First-principles data

SrNiF6 (R-3m), (11-20) surface, 3.6 Å film by r2SCAN-L -> electron affinity 6.72 eV